1. amorphous SiO2 with 4.1 OH per nm², N atom (in C9H24HfN3; bonded to 2 C and Hf; one of 2 alike) of the adsorbed product of the step O-H* + Hf(NEtMe)4 → O-Hf(NEtMe)3* + HNEtMe, coverage 0.69 per nm²: HSE06 ΔSCF on r2SCAN+rVV10 geometries (remark: not checked against measurements; one small patch, and a learned potential made the glass; the surface is metastable, as it has a lower form; the product may have lower forms) change in N 1s binding energy from its value for N bonded to 2 C and one Hf in tetrakis(ethylmethylamido)hafnium(IV) vapour 0.51 eV
2. Mo(110), with half a layer of O in threefold hollows (2×1), N atom (bonded to 2 C and Zr; one of 2 alike) of intact adsorbed Zr(NMe2)4, coverage 0.89 per nm²: PBEsol ΔSCF on r2SCAN+rVV10 geometries (remark: not checked against measurements; partly dissociated, with a bond stretched by over 18%; the hole is probably overscreened in this small cell) N 1s BE shift (adsorbate-free surface WF added, ref. N bonded to 2 C and Zr in TDMAZ gas) 0.28 eV
3. HfZrO4 [Pc], interstitial N, polar orthorhombic phase, Hf and Zr in alternate (001) planes, charge +1, atom: N with 2 O at 1.41 to 1.51 Å, 1 Zr at 2.10 Å and 1 Hf at 2.17 Å, part of the defect: r2SCAN ΔSCF (remark: such values missed their lab check) N 1s core-level binding energy shift relative to substitutional N on the O site in charge state -1 5.65 eV, N 1s initial-state CLS vs. N_O (q = -1) 5.00 eV, final-state contribution to the N 1s core-level shift relative to N on the O site in charge state -1 0.65 eV
4. p(2×2)-O/Ir(111) (0.25 ML, fcc hollow), N atom (bonded to N, and to Ir of the surface) of intact adsorbed N2, coverage 0.98 per nm²: r2SCAN ΔSCF on r2SCAN+rVV10 geometries (remark: not checked against measurements) N 1s XPS chemical shift referenced to N bonded to N in gas-phase N$_2$, with the work function of the surface without adsorbate added -3.56 eV, initial-state contribution to the N 1s core-level shift relative to N bonded to N in gas-phase N$_2$ (work function of the adsorbate-free surface added) 1.74 eV, final-state part of ΔBE(N 1s) vs. N bonded to N in N$_2$(g) (work function Φ of the adsorbate-free surface added) -5.30 eV
5. clean RuAl(110), N atom (in C11H22HfN3; bonded to 2 C and Hf; one of 2 alike) of reacted HfCp(NMe2)3 (split into C11H22HfN3 (on Al and Ru) and H (on Ru)), coverage 1.00 per nm²: RPBE ΔSCF on r2SCAN+rVV10 geometries (remark: not checked against measurements; other products may be lower; the hole is probably overscreened in this small cell) chemical shift ΔE$_b$ of the N 1s core level, vacuum-referenced by adding the adsorbate-free surface's work function, relative to N bound to 2 C and Hf in an isolated HfCp(NMe2)3 molecule -0.50 eV
6. bare Rh(111), N atom (in C6H18N3Sn; bonded to 2 C and Sn, and to Rh of the surface; one of 2 alike) of reacted Sn(NMe2)4 (split into C6H18N3Sn (on Rh) and C2H6N (on Rh)), coverage 1.01 per nm²: PBEsol ΔSCF on r2SCAN+rVV10 geometries (remark: not checked against measurements; other products may be lower) N 1s BE shift vs. N bonded to 2 C and Sn in Sn(NMe2)4(g) (WF of adsorbate-free surface added) 0.25 eV
7. pristine ruthenium (0001) substrate, N atom (in C6H18HfN3; bonded to 2 C and Hf) of the adsorbed product of the step Hf(NMe2)4 → Hf(NMe2)3* + NMe2*, coverage 0.99 per nm²: RPBE ΔSCF on r2SCAN+rVV10 geometries (remark: not checked against measurements; the product may have lower forms; the hole is probably overscreened in this small cell) work-function-corrected N 1s BE shift (adsorbate-free surface Φ added) relative to N bonded to 2 C and Hf in gas-phase TDMAHf 0.00 eV
8. bare AlN(10-10), N atom (bonded to 2 C and Si, and to Al of the surface; one of 2 alike) of intact adsorbed SiH(NMe2)3, coverage 1.08 per nm²: r2SCAN ΔSCF on r2SCAN+rVV10 geometries (remark: not checked against measurements; at best metastable, as a reacted form is lower) E$_B$(N 1s) − E$_B$(N 1s, N bonded to 2 C and Si in gas-phase SiH(NMe2)3) 1.70 eV, initial-state contribution to the N 1s core-level shift relative to N bonded to 2 C and Si in gas-phase SiH(NMe2)3 3.10 eV, final-state (screening) part of the N 1s shift (relative to N bonded to 2 C and Si in gaseous SiH(NMe2)3) -1.40 eV
9. adsorbate-free Si(100) with buckled Si-Si dimers in a p(2×2) arrangement, N atom (bonded to 2 C and Sn; N-C 1.44 to 1.46 Å, N-Sn 2.06 Å; one of 2 alike) of intact adsorbed Sn(NMe2)4, coverage 0.85 per nm²: r2SCAN ΔSCF on r2SCAN+rVV10 geometries (remark: not checked against measurements; at best metastable, as a reacted form is lower) shift in N 1s binding energy from that of N bonded to 2 C and Sn in tetrakis(dimethylamido)tin(IV) vapour -0.32 eV, ΔBE_initial(N 1s) vs. N bonded to 2 C and Sn in Sn(NMe2)4(g) 1.69 eV, final-state (screening) part of the N 1s shift (relative to N bonded to 2 C and Sn in gaseous Sn(NMe2)4) -2.01 eV
10. hydroxylated monoclinic HfO2(-111), with 2.3 terminal OH and 2.3 bridging OH per nm², N atom (in C12H30HfN3; bonded to 2 C and Hf, and to Hf of the surface; one of 2 alike) of the adsorbed product of the step O-H* + Hf(NEt2)4 → O-Hf(NEt2)3* + HNEt2, coverage 0.76 per nm²: r2SCAN ΔSCF on r2SCAN+rVV10 geometries (remark: not checked against measurements; the product may have lower forms) core-level N 1s binding-energy shift (relative to N bonded to 2 C and Hf in gaseous Hf(NEt2)4) 0.41 eV, initial-state part of the N 1s shift (relative to N bonded to 2 C and Hf in gaseous Hf(NEt2)4) 1.40 eV, final-state (screening) part of the N 1s shift (relative to N bonded to 2 C and Hf in gaseous Hf(NEt2)4) -0.99 eV
11. adsorbate-free Ge(100) with buckled Ge-Ge dimers in a p(2×2) arrangement, N atom (in C2H6N; bonded to 2 C, and to Ge of the surface) of the adsorbed product of the step SiMe3(NMe2) → SiMe3* + NMe2*, coverage 0.78 per nm²: r2SCAN ΔSCF on r2SCAN+rVV10 geometries (remark: not checked against measurements; the product may have lower forms) ΔBE(N 1s) vs. N bonded to 2 C and 1 Si in Me3SiNMe2(g) -1.25 eV, initial-state N 1s CLS (ref.: N bonded to 2 C and Si in gas-phase DMATMS) 1.07 eV, ΔBE_FS(N 1s) (final-state term, vs N bonded to 2 C and Si in gas-phase Me3SiNMe2) -2.32 eV
12. bixbyite In$_2$O$_3$ [Ia$\bar{3}$], N–H defect pair (N$_{O}$–H$_{i}$), charge 0, atom: N with 1 H at 1.03 Å, 4 In at 2.16 to 2.49 Å and 1 O at 2.79 Å, part of the defect: HSE06 ΔSCF on r2SCAN geometries (remark: such values missed their lab check) N 1s core-level binding energy shift relative to substitutional N on the O site in charge state -1 1.55 eV
13. Si$_3$N$_4$ on the polar planes of Al$_{0.25}$Ga$_{0.75}$N, N atom (bonded to 2 Si at 1.72 Å and 1 Ga at 1.89 Å; 4.9 Å from the defect's centre; 1.1 Å into the amorphous Si3N4 from the interface at the metal face (0001) of Al0.25Ga0.75N) at interstitial H (charge -1; 4.9 Å into the amorphous Si3N4 from the interface at the metal face (0001) of Al0.25Ga0.75N) in a stack: HSE06 ΔSCF (remark: atoms' shifts narrowly missed their lab check; one small model of the interface; includes this model's interface dipole) ΔE$_B$(N 1s) with respect to the mean E$_B$ inside the Al$_{0.25}$Ga$_{0.75}$N without the defect -0.81 eV
14. clean α-Al$_2$O$_3$(0001), N atom (bonded to 2 C and Hf, and to Al of the surface; one of 3 alike) of intact adsorbed Hf(NEtMe)4, coverage 0.73 per nm²: r2SCAN ΔSCF on r2SCAN+rVV10 geometries (remark: not checked against measurements) change in N 1s binding energy from its value for N bonded to 2 C and one Hf in tetrakis(ethylmethylamido)hafnium(IV) vapour 0.69 eV, N 1s BE shift due to initial-state effects, relative to N coordinated by 2 C and Hf in gas-phase TEMAH 1.36 eV, N 1s BE shift due to core-hole screening, relative to N coordinated by 2 C and Hf in gas-phase TEMAH -0.67 eV
15. amorphous InGaZnO4 with 6.9 OH per nm², N atom (bonded to 2 C and Zr; accepting an H bond from O) of intact adsorbed ZrCp(NMe2)3, coverage 0.86 per nm²: r2SCAN ΔSCF on r2SCAN+rVV10 geometries (remark: not checked against measurements; one small patch, and a learned potential made the glass; the surface is metastable, as it has a lower form; at best metastable, as a reacted form is lower) XPS chemical shift of N 1s relative to nitrogen bonded to 2 C and Zr in gaseous cyclopentadienyl tris(dimethylamino)zirconium 0.01 eV, initial-state part of the N 1s shift (relative to N bonded to 2 C and Zr in gaseous ZrCp(NMe2)3) 1.19 eV, final-state (screening) part of the N 1s shift (relative to N bonded to 2 C and Zr in gaseous ZrCp(NMe2)3) -1.18 eV
16. pristine tungsten (110) substrate, N atom (in N2; bonded to N, and to 3 W of the surface; one of 2 alike) of reacted N2O (split into N2 (on W) and O (on W)), coverage 0.88 per nm²: r2SCAN ΔSCF on r2SCAN+rVV10 geometries (remark: not checked against measurements; other products may be lower) N 1s XPS chemical shift referenced to N bonded to N in gas-phase N$_2$O, with the work function of the surface without adsorbate added -5.17 eV, initial-state contribution to the N 1s core-level shift relative to N bonded to N in gas-phase N$_2$O (work function of the adsorbate-free surface added) 0.24 eV, final-state part of ΔBE(N 1s) vs. N bonded to N in N$_2$O(g) (work function Φ of the adsorbate-free surface added) -5.41 eV
17. wurtzite GaN, Zr-on-Ga substitution (ZrGa), charge +1, atom: N with 3 Ga at 1.97 Å and 1 Zr at 2.06 Å, 2.1 Å from the defect: HSE06 ΔSCF on r2SCAN geometries (remark: such values missed their lab check) N 1s BE shift vs. pristine crystal 0.41 eV
18. anatase TiO$_2$(001) hydroxylated to 4.7 terminal OH groups/nm², N atom (in NH4, which has no bond to the surface; bonded to 4 H; donating 3 H bonds to O) of reacted NH3 (turned into NH4 (with H from the slab, with no bond to the surface)), coverage 0.78 per nm²: r2SCAN ΔSCF on r2SCAN+rVV10 geometries (remark: not checked against measurements; the real surface's full reconstruction is left out; other products may be lower) N 1s XPS peak shift in binding energy, referenced to N with 3 bonded H neighbours in NH$_3$ vapour 1.97 eV, N 1s CLS in the initial-state approximation, relative to N bonded to 3 H in an isolated NH$_3$ molecule 3.77 eV, final-state component ΔE$_{final}$ of the N 1s shift from N bonded to 3 H in NH$_3$ gas -1.80 eV
19. β-Si$_3$N$_4$ [P6$_3$/m], Au at an interstitial site (Au$_{i}$), charge -1, atom: N with 3 Si at 1.72 to 1.77 Å, 4.4 Å from the defect: PBEsol ΔSCF on r2SCAN geometries (remark: such values missed their lab check) ΔE$_B$(N 1s) relative to the same site in the perfect lattice -0.55 eV, N 1s core-level binding energy shift relative to the average over N sites in the perfect crystal -0.84 eV
20. structural model 2 of the SiO$_2$ film on Si$_3$N$_4$, N atom (bonded to 3 Si at 1.75 to 1.79 Å; 1.8 Å from the defect's centre; 1.3 Å into the amorphous Si3N4 from the interface) at a Si dangling bond (backed by three N) (charge 0; spin moment 1 μB; 2.4 Å into the amorphous Si3N4 from the interface) in a stack: PBEsol ΔSCF on HSE06 geometries (remark: atoms' shifts narrowly missed their lab check; one small model of the interface; the mean of any spin-split line) N 1s BE shift vs. the same atom without the defect -0.03 eV
21. bare, unpassivated NiSi(010) (space group No. 62, Pnma setting, b shortest), N atom (bonded to N, and to Ni of the surface) of intact adsorbed N2, coverage 0.89 per nm²: r2SCAN ΔSCF on r2SCAN+rVV10 geometries (remark: not checked against measurements; the thin slab distorts; the surface is metastable, as it has a lower form) N 1s XPS chemical shift referenced to N bonded to N in gas-phase N$_2$, with the work function of the surface without adsorbate added -4.46 eV, initial-state contribution to the N 1s core-level shift relative to N bonded to N in gas-phase N$_2$ (work function of the adsorbate-free surface added) 0.94 eV, final-state part of ΔBE(N 1s) vs. N bonded to N in N$_2$(g) (work function Φ of the adsorbate-free surface added) -5.40 eV
22. non-crystalline Al$_2$O$_3$ layer over a non-crystalline Si$_3$N$_4$ underlayer, N atom (bonded to 4 Si at 1.82 to 1.94 Å; 4.4 Å into the amorphous Si3N4 from the interface) in a stack: HSE06 ΔSCF (remark: atoms' shifts narrowly missed their lab check; one small model of the interface) N 1s binding energy shift relative to the average inside the amorphous Si$_3$N$_4$ 0.79 eV
23. Al$_2$SiO$_5$/GaN(0001), N atom (bonded to 1 Si at 1.89 Å and 3 Ga at 1.93 to 2.01 Å; 0.8 Å into the GaN from the interface at the N face (000-1) of GaN) in a stack: HSE06 ΔSCF (remark: atoms' shifts narrowly missed their lab check; one small model of the interface) N 1s binding energy shift relative to the average inside the GaN layer 0.27 eV
24. zinc-blende BN, vacancy–H defect pair (V$_{N}$–H$_{i}$), charge 0, atom: N with 4 B at 1.55 to 1.59 Å, 2.5 Å from the defect: PBEsol ΔSCF on r2SCAN geometries (remark: such values missed their lab check) N 1s BE shift vs. pristine crystal 0.07 eV